Calculated properties

compound & space group & theory & result \\
\hline
SrYb2(PO4)2·2H2O & C2/m & DFT-HSE06 & computed direct band gap 1.74 eV; computed band gap with SOC 1.16 eV; computed SOC-corrected minimum direct gap 1.16 eV \\
Hg4MnTe5 & I-4 & r2SCAN+rVV10 & computed direct band gap 0.27 eV; computed band gap with SOC 0.08 eV \\